Calculated properties

Q: What does DD-r2SCAN give for the Hf–C complex (Hf_Si–C_Si) in β-Si3N4 [#176] (spin-polarized, total moment 0 μB at charge state -2 and 1 μB at charge state -3) (remark: it has rearranged away from the named sites; such barriers missed their lab check, and real ones can be far lower)?
A: The activation barrier for capture of an electron at charge -2, Marcus model is 0.18 eV.

Q: What does HSE06 give for a Zn-on-Zr substitution (Zn_Zr) in monoclinic ZrO2 (spin-polarized, total moment 0 μB at charge state 0 and 1 μB at charge state -1) (remark: one charge is never the lowest (negative U); one vibration describes it poorly; the host also self-traps holes; from an extrapolated curve; such barriers missed their lab check, and real ones can be far lower)?
A: The hole capture barrier from Marcus theory (initial charge state -1) is 0.24 eV.

Q: What does r²SCAN give for a Hg-on-Al substitution (Hg_Al) in α-Al2O3 (spin-polarized, total moment 1 μB at charge state +2 and 2 μB at charge state +1) (remark: one charge would lose its carrier to a band; from an extrapolated curve; such barriers missed their lab check, and real ones can be far lower)?
A: The hole capture barrier from Marcus theory (initial charge state +1) is 0.24 eV.

Q: What does DD-r2SCAN give for Se on O's site in β-Ga2O3 [C2/m] (on the O site with 4 Ga neighbours at a mean 2.01 Å, net spin 0 μB at charge +4 and 1 μB at charge +3, in a metastable form at charge +3) (remark: it has rearranged away from the named sites; one charge is never the lowest (negative U); an unsure charge correction; the host also self-traps holes; from an extrapolated curve; such barriers missed their lab check, and real ones can be far lower)?
A: The hole capture barrier from Marcus theory (initial charge state +3) is 0.05 eV.

Task: estimate the r²SCAN result for a Ru-on-In substitution (Ru_In) in c-In2O3 (at the In site with 6 O neighbors (average distance 2.18 Å), spin moment 3 μB in the +2 charge state and 2 μB in the +1 charge state) (remark: such barriers missed their lab check, and real ones can be far lower).
Answer: activation barrier for capture of an electron at charge +2, Marcus model 0.00 eV

Task: estimate the DD-r2SCAN result for the Sn–Li complex (Sn_In–Li_Zn) in InGaZnO4 [#10] (cation-ordered structure, In site coordinated by 6 O, average distance 2.19 Å, total magnetic moment 1 μB for q = +1 and 0 μB for q = 0, metastable configuration for q = +1) (remark: the pair isn't bound at some charges; from an extrapolated curve; such barriers missed their lab check, and real ones can be far lower).
Answer: activation barrier for capture of an electron at charge +1, Marcus model 0.88 eV, hole capture barrier E_b (classical, CCD, initial charge state q = 0) 0.01 eV and hole capture barrier from Marcus theory (initial charge state 0) 0.02 eV

Q: What does DD-r2SCAN give for the Cl–C complex (Cl_C–C_Si) in 4H-SiC [#186] (at the hexagonal C site and the quasi-cubic Si site, total magnetic moment 1 μB (charge +2) and 0 μB (charge +1), metastable state of charge +2) (remark: other motions may carry the capture; such barriers missed their lab check, and real ones can be far lower)?
A: The activation barrier for capture of an electron at charge +2, Marcus model is 0.19 eV.

Task: estimate the DD-r2SCAN result for an As-on-O substitution (As_O) in zincite (ZnO) (spin-polarized, total moment 2 μB at charge state +1 and 1 μB at charge state 0) (remark: the carrier changes its orbital on the way; such barriers missed their lab check, and real ones can be far lower).
Answer: activation barrier for capture of an electron at charge +1, Marcus model 0.28 eV and hole capture barrier from Marcus theory (initial charge state 0) 0.41 eV

Task: estimate the HSE06 result for a N-on-S substitution (N_S) in 2H-WS2 [#194] (spin-polarized, total moment 1 μB at charge state 0 and 0 μB at charge state -1) (remark: such barriers missed their lab check, and real ones can be far lower).
Answer: hole capture barrier from Marcus theory (initial charge state -1) 0.38 eV

Q: What does DD-r2SCAN give for the Pt–Bi complex (Pt_Si–Bi_Si) in diamond cubic Si [#227] (spin-polarized, total moment 0 μB at charge state +1 and 1 μB at charge state 0) (remark: the spin is unsure; such barriers missed their lab check, and real ones can be far lower)?
A: The activation barrier for capture of an electron at charge +1, Marcus model is 0.28 eV and the hole capture barrier from Marcus theory (initial charge state 0) is 0.11 eV.

Task: estimate the r²SCAN result for In on Hf's site next to Nb on Hf's site in monoclinic HfO2 [P21/c] (net spin 0 μB at charge 0 and 1 μB at charge -1) (remark: such barriers missed their lab check, and real ones can be far lower).
Answer: activation barrier for capture of an electron at charge 0, Marcus model 0.04 eV

Task: estimate the HISS result for a vacancy on the O sublattice (V_O) in wurtzite BeO [#186] (spin-polarized, total moment 0 μB at charge state 0 and 1 μB at charge state -1) (remark: one charge is never the lowest (negative U); the carrier changes its orbital on the way; such barriers missed their lab check, and real ones can be far lower).
Answer: activation barrier for capture of an electron at charge 0, Marcus model 0.00 eV

Q: What does DD-r2SCAN give for B on Ga's site next to a vacancy of N in wurtzite GaN [P63mc] (net spin 0 μB at charge +3 and 1 μB at charge +2) (remark: one charge is never the lowest (negative U); such barriers missed their lab check, and real ones can be far lower)?
A: The activation barrier for capture of an electron at charge +3, Marcus model is 0.60 eV, the hole capture barrier E_b (classical, CCD, initial charge state q = +2) is 0.00 eV and the hole capture barrier from Marcus theory (initial charge state +2) is 0.00 eV.

Q: What does r²SCAN give for a zirconium–oxygen divacancy (V_Zr–V_O) in HfZrO4 [#7] (O site, 1 Hf + 2 Zr neighbours at a mean 2.11 Å, net moment 0 μB at charge 0 and 1 μB at charge -1) (remark: one charge is never the lowest (negative U); the carrier changes its orbital on the way; the host also self-traps holes; from an extrapolated curve; such barriers missed their lab check, and real ones can be far lower)?
A: The hole capture barrier from Marcus theory (initial charge state -1) is 0.72 eV.

Task: estimate the HSE06 result for Co on Ti's site in rutile TiO2 [P42/mnm] (net spin 2 μB at charge +1 and 1 μB at charge 0) (remark: one charge is never the lowest (negative U); the same atoms are lower as another defect; a real capture probably passes through an excited state; depends on the cell's size; from an extrapolated curve; such barriers missed their lab check, and real ones can be far lower).
Answer: activation barrier for capture of an electron at charge +1, Marcus model 0.66 eV

Q: What does HISS give for a Nb-on-Mg substitution (Nb_Mg) in B1 MgO (spin-polarized, total moment 0 μB at charge state +3 and 1 μB at charge state +2) (remark: the carrier changes its orbital on the way; such barriers missed their lab check, and real ones can be far lower)?
A: The activation barrier for capture of an electron at charge +3, Marcus model is 2.16 eV, the hole capture barrier E_b (classical, CCD, initial charge state q = +2) is 0.58 eV and the hole capture barrier from Marcus theory (initial charge state +2) is 0.53 eV.

Q: What does HSE06 give for an Os-on-Ga substitution (Os_Ga) in 3C-GaP (spin-polarized, total moment 1 μB at charge state 0 and 2 μB at charge state -1) (remark: the spin is unsure; such barriers missed their lab check, and real ones can be far lower)?
A: The activation barrier for capture of an electron at charge 0, Marcus model is 0.45 eV.

Q: What does DD-r2SCAN give for a Mg-on-Sn substitution (Mg_Sn) in rutile SnO2 (spin-polarized, total moment 2 μB at charge state 0 and 1 μB at charge state -1) (remark: the carrier changes its orbital on the way; such barriers missed their lab check, and real ones can be far lower)?
A: The activation barrier for capture of an electron at charge 0, Marcus model is 0.21 eV and the hole capture barrier from Marcus theory (initial charge state -1) is 0.02 eV.

Task: estimate the HSE06 result for the O–H complex (O_i–H_i) in zincblende SiGe [#216] (chemically ordered alloy, total spin moment of 0 μ_B in the +1 charge state and 1 μ_B in the 0 charge state, with the +1 state in a metastable geometry) (remark: one charge is never the lowest (negative U); other motions may carry the capture; the carrier moves to other atoms on the way, and a lower barrier may exist; such barriers missed their lab check, and real ones can be far lower).
Answer: activation barrier for capture of an electron at charge +1, Marcus model 0.06 eV

Q: What does r²SCAN give for the vacancy–Te complex (V_As–Te_As) in zincblende GaAs [#216] (spin-polarized, total moment 1 μB at charge state +1 and 0 μB at charge state 0) (remark: one charge is never the lowest (negative U); other motions may carry the capture; one vibration describes it poorly; from an extrapolated curve; such barriers missed their lab check, and real ones can be far lower)?
A: The activation barrier for capture of an electron at charge +1, Marcus model is 0.09 eV.

Q: What does DD-r2SCAN give for the vacancy–C complex (V_O–C_Si) in α-quartz SiO2 [#154] (spin-polarized, total moment 1 μB at charge state +1 and 0 μB at charge state 0, not the lowest-energy structure but a metastable one at charge state +1) (remark: one charge is never the lowest (negative U); other motions may carry the capture; one vibration describes it poorly; such barriers missed their lab check, and real ones can be far lower)?
A: The activation barrier for capture of an electron at charge +1, Marcus model is 0.26 eV.

Task: estimate the DD-r2SCAN result for Cl at a substitutional site (Cl_C) in diamond (C) (spin-polarized, total moment 1 μB at charge state +2 and 2 μB at charge state +1) (remark: the spin is unsure; the carrier changes its orbital on the way; such barriers missed their lab check, and real ones can be far lower).
Answer: hole capture barrier from Marcus theory (initial charge state +1) 0.12 eV

Q: What does HISS give for vanadium (V, which isn't a vacancy) on Y's site in cubic Y2O3 [Ia-3] (on the Y site with 6 O neighbours at a mean 2.28 Å, net spin 1 μB at charge +1 and 2 μB at charge 0) (remark: a real capture probably passes through an excited state; the carrier changes its orbital on the way; the host also self-traps holes; such barriers missed their lab check, and real ones can be far lower)?
A: The hole capture barrier from Marcus theory (initial charge state 0) is 0.38 eV.